chalcopyrite-ordered GaSb₀.₅As₀.₅, Sb-on-As antisite defect, in the growth that favours it most
functional: r2SCAN+rVV10 with HSE06 band edges
E_form (EF at midgap): 0.14 eV

ordered Ga₀.₁₂₅Al₀.₈₇₅N in Cm, monoclinic, N-on-Ga antisite defect
functional: r2SCAN with HSE06 band edges
number of unpaired electrons in the +2 charge state: 0.00
number of unpaired electrons in the +1 charge state: 1
number of unpaired electrons in the 0 charge state: 0.00
number of unpaired electrons in the -1 charge state: 1
number of unpaired electrons in the -2 charge state: 0.00
number of unpaired electrons in the -3 charge state: 1

ordered Mg₀.₇₅Hg₀.₂₅Se in Pmn2₁, orthorhombic, Se self-interstitial
functional: r2SCAN+rVV10 with HSE06 band edges
remark: further charges may be stable
ZPL of the conduction-band-to-defect transition (initial charge state +2): 2.05 eV
relaxation energy for electron capture in charge state +2: 1.30 eV
mean phonon energy of the q → q − 1 electron-capture transition with q = +2: 20 meV
lower bound to the Huang-Rhys S factor for electron capture at a centre in charge state +2: 66.5
classical NMP barrier (e⁻ capture, initial charge state +2): 0.11 eV
luminescence peak if a centre of charge +2 captures an electron radiatively: 0.75 eV

pilsenite (Bi₄Te₃), (101̄1)-oriented surface, terminated by Te over Bi
functional: r2SCAN+rVV10
work function: 4.53 eV

Ca₂HfO₄ in Pbam, orthorhombic, neutral Ca vacancy, Ca-rich
functional: r²SCAN
formation energy before geometry optimization: 10.91 eV

ScAg2Al in Fm-3m, dilute Cu solute
functional: r²SCAN
remark: it replaces Ag
enthalpy of dissolution per solute atom at saturation: 0.17 eV
ΔV: -5.7 Å³ per solute atom

C14H10Li2O6 in P21/c, (10-3) surface, ending in H (out of C2H2O) over H (out of C2H2), C (out of C2H2O4), half a plane of C2H2, C, O (out of C2H2O), LiC, C2H2 (out of C2H2O), C4H4O4 (out of C6H6O4), C, C2HO (out of C2H2O) and LiC, from the bulk band edges
functional: r2SCAN+rVV10
EA: 3.92 eV

LiB13C2 in Imma, (011) surface, ending in Li over 2 B
functional: r²SCAN
work function: 4.11 eV

NiS₆Ti₃ in P3̄1c, trigonal, neutral Ni vacancy, Ni-rich
functional: r²SCAN
E_f: 0.47 eV

monoclinic HfO₂ in P2₁/c, monoclinic, Ti-vacancy pair (Ti_Hf–V_Hf)
functional: r²SCAN
remark: the host may rearrange around Ti_Hf–v_Hf(-2); Ti_Hf–v_Hf(-4) may not be converged; Ti_Hf–v_Hf can rearrange into a lower defect
E(-2/-4) - E_VBM: 1.21 eV

Bi₁₀Mo₃O₂₄ in C2, monoclinic, Nb dopant on a Mo site, site 4c at 0.13 0.96 0.93
functional: HSE
E(+1/-1) - E_VBM: 0.73 eV
E_CBM - E(+1/-1): 3.09 eV

6H-ZnSe in P63mc, (21-30) surface, ending in ZnSe over ZnSe, from the bulk band edges
functional: r²SCAN
EA: 4.15 eV
measured: ZnSe (F-43m): electron affinity = 4.09 eV (approximate value)

wurtzite AlN, diffusion of the Fe_Al-V_Al complex, 3- charge state, unpaired electrons: 5
functional: r²SCAN
energy barrier for migration within the (0 0 1) plane: 2.26 eV
highest TS energy among impurity hops: 1.39 eV
migration barrier ΔEm in all three dimensions (upper limit): 2.59 eV

cuprite Cu₂O, H interstitial
functional: HSE
zero-phonon line for hole capture in charge state -1: 1.62 eV
lattice relaxation energy for hole capture by the -1 charge state: 0.36 eV
⟨ħω⟩ (h⁺ capture, initial q = -1): 35 meV
classical activation barrier to radiationless hole capture at a centre of charge -1: 1.08 eV
luminescence peak if a centre of charge -1 captures a hole radiatively: 1.26 eV
spectral width of the emission at T = 300 K (h⁺ capture, initial q = -1): 0.35 eV

CdNNi₃ in Pm3̄m, cubic, (1 1 0)-oriented surface, terminated by a half layer of Ni over NiCdN
functional: r²SCAN
Ni surface-atom displacement along the outward normal, referenced to the slab center: -0.25 angstrom

CaCu5-type YFe5 in P6/mmm, (10-11) surface, ending in Fe over Fe and Fe and, on the other side, ending in YFe2 over Fe
functional: r²SCAN
mean E_surf: 2.04 J/m^2
mean direction-averaged surface stress (tensile positive): 1.3 N/m

Dy2O3 in Ia-3, interstitial Al, in the growth that favours it most
functional: r2SCAN with HSE06 band edges
remark: further charges may be stable
ΔEf(q = +3) with the Fermi energy at the VBM: -8.74 eV

LaSbO4 in P21/c, Si on Sb's site
functional: r2SCAN with HSE06 band edges
remark: further charges may be stable
ZPL of the conduction-band-to-defect transition (initial charge state 0): 3.37 eV
relaxation energy for electron capture in charge state 0: 1.78 eV
mean phonon energy of the q → q − 1 electron-capture transition with q = 0: 62 meV
lower bound to the Huang-Rhys S factor for electron capture at a centre in charge state 0: 28.8
classical NMP barrier (e⁻ capture, initial charge state 0): 0.36 eV
luminescence peak if a centre of charge 0 captures an electron radiatively: 1.60 eV

AlCTi₂ in R3m, rhombohedral, (0001)-oriented surface, terminated by Ti over C and, on the other side, terminated by Al over Ti
functional: r²SCAN
mean E_surf: 2.06 J/m^2
mean direction-averaged surface stress (tensile positive): 2.0 N/m

α-quartz SiO2 in P3221, Hf on Si's site next to a vacancy of Si
functional: HSE
remark: the host may rearrange around Hf_Si–v_Si(-1); Hf_Si–v_Si can rearrange into a lower defect
E(0/-1) - E_VBM: 2.46 eV
E_CBM - E(0/-1): 5.32 eV

SrCuSF in P4/nmm, interstitial H, in the growth that favours it most
functional: r2SCAN with HSE06 band edges
E_form (EF at midgap): 2.41 eV

Ca₂Fe₇O₁₁ in C2/m, monoclinic, (0 0 1)-oriented surface, terminated by a half layer of O over Fe and O
functional: r²SCAN
mean in-plane tensile surface stress: 1.0 N/m

K6Na3GaSb4 in P63/mmc, Na on K's site, in the growth that favours it most
functional: r2SCAN+rVV10 with HSE06 band edges
E_form (EF at midgap): 0.17 eV

AlHf₂Pd₂Sb in I4̄2d, tetragonal, Hf vacancy, in the growth that favours it most
functional: r2SCAN with HSE06 band edges
remark: further charges may be stable
ΔEf(q = 0) with the Fermi energy at the VBM: 3.90 eV
ΔEf(q = -1) with the Fermi energy at the VBM: 4.16 eV
ΔEf(q = -2) with the Fermi energy at the VBM: 4.38 eV
ΔEf(q = -3) with the Fermi energy at the VBM: 4.95 eV
ΔEf(q = -4) with the Fermi energy at the VBM: 5.70 eV